DFT-r2SCAN predicts that Co occupying Ti sites at the (101) twin plane in C54 TiSi2 (solute loading 2.49 atoms nm⁻², a the shortest axis, c the longest) has a shortest Co-Si contact of 2.37 Å, a Q_Bader of solute Co of -0.24 e and an additional expansion perpendicular to the boundary plane vs. the clean boundary of -0.05 Å.